Calculated properties

Sn (tin) (space group #71)
functional: r2SCAN+SOC
remark: doubtful: it includes the strain energy of another functional's geometry
ΔE with respect to the β-tin structure: 107.3 meV per atom